Computed values

Formula & Symmetry & Functional & Result \\
\hline
K2Zr(AsO4)2 & P-3 & r2SCAN & E_above_hull 0.0 meV per atom; cohesive energy of the solid 4.94 eV per atom; density 3.30 g cm⁻³ \\
Y2In9Sn & P4/mmm & r2SCAN & 5s-projected electron count per Sn site in the occupied bands 1.6; DOS-weighted average of E − EF over occupied Sn 5s states -6.37 eV; 5p-projected electron count per Sn site in the occupied bands 2.2; DOS-weighted average of E − EF over occupied Sn 5p states -3.48 eV \\
In2SrSi2O8 & #14 & r2SCAN & electron mass in a direction 9° away from the perpendicular to the b–c plane 0.49 m0; electron mass transverse to that direction 0.48 m0 \\
Cs2NpCl4F2 & I4/mmm & r2SCAN+U & zz component of the Cs electric-field-gradient tensor in its principal axis system -2.14 ×10²¹ V/m²; quadrupole asymmetry parameter for cesium 0.00; magnitude of the Cs quadrupole coupling constant 0.178 MHz; position of the highest-frequency peak in the cesium NQR spectrum 0.038 MHz; zz component of the Cl electric-field-gradient tensor in its principal axis system 3.07 ×10²¹ V/m²; quadrupole asymmetry parameter for chlorine 0.32 \\
PdCuY2O6 & #14 & r2SCAN+U & avg. spin mag. moment per Cu (own + induced) 1 μ_B \\
CrSc2SbO8 & #65 & r2SCAN+U & electron effective mass for density of states calculations 2.4 m0; CB effective density of states at 300 K 9e+19 per cm³; energy difference from the first conduction band to the next with the same spin 0.41 eV; ΔE from CBM to opposite-spin CBM 1.24 eV; mh 2.0 m0; effective hole mass for density of states calculations 1.3 m0 \\
Li3MnPtO6 & C2 & HSE06 & calculated band gap 0.61 eV \\
C12H12Br4CuN2 & P-1 & r2SCAN+rVV10 & net magnetization 0.03 μB/atom \\
Ag2Sc2NpSe6 & C2/m & r2SCAN+rVV10 shifted to the HSE06 gap & calculated excess of the optical onset over the energy gap 0.20 eV; threshold energy for direct absorption of 10 per micrometer 2.49 eV; direct absorption coefficient at 589 nm 2.3 per μm; ideal solar cell efficiency η (thickness L = 0.5 μm, direct absorption) 22.3 % \\
Pd3La3Te4 & #220 & r2SCAN+rVV10 & zz component of the La electric-field-gradient tensor in its principal axis system 4.47 ×10²¹ V/m²; quadrupole asymmetry parameter for lanthanum 0.00; magnitude of the La quadrupole coupling constant 22.3 MHz; position of the highest-frequency peak in the lanthanum NQR spectrum 4.77 MHz; zz component of the Pd electric-field-gradient tensor in its principal axis system -2.81 ×10²¹ V/m²; quadrupole asymmetry parameter for palladium 0.00 \\
Cu4Ni15Ta & #123 & r2SCAN & volume magnetization μ0M 0.34 T; spin polarization at EF -56 % \\
CaNi2Pd & R-3m & r2SCAN & free-carrier plasma frequency 3.30 eV; √⟨v_F²⟩ 3.20 ×10⁵ m/s; figure of merit ρ0λ 17.1 ×10⁻¹⁶ Ω m²; min. plasma freq. 2.94 eV; maximum Drude plasma frequency 3.47 eV; product of bulk resistivity and mean free path (ρ0λ) along the optimal axis 15.4 ×10⁻¹⁶ Ω m² \\
YSe2Cl2 & #12 & r2SCAN+rVV10 shifted to the HSE06 gap & nb(589 nm) 2.03; 589 nm refractive index for polarization 33° off the c-axis 2.47; real part of the refractive index at 589 nm with the electric field 13° off the a axis 2.55 \\
Eu2O2CN2 & #164 & r2SCAN & volume 14.7 Å³/atom \\
Sn4CuPd3Y2 & #115 & r2SCAN & mean Bader basin volume V_Bader of Y 17.7 Å³; mean Bader basin volume V_Bader of Pd 23.2 Å³; mean Bader basin volume V_Bader of Cu 16.4 Å³; mean Bader basin volume V_Bader of Sn 22.9 Å³ \\
GaZn4Au3Ba2 & #115 & r2SCAN & ε″ (interband, 3 eV) 6.1; ε″ (interband, 5 eV) 6.1 \\